La3GeN (Cmcm); r2SCAN+rVV10; mass density: 6.21 g cm⁻³; energy above the lowest-energy combination of other phases: 75 meV atom⁻¹; cohesive energy per atom: 5.34 eV per atom; DOS at the Fermi level: 0.34 per eV per atom
Co7Al (Fm-3m), (111) surface; DFT (r2SCAN); surface energy γ: 2.3 J/m^2